Simulation summary

According to DFT-LDA, Ni3SiGe3 (Cm, No. 8) (remark: doubtful: it includes the strain energy of another functional's geometry) has an energy of mixing from Ni3Si4 and Ni3Ge4 in the R-3m structure of 1.197 meV/atom.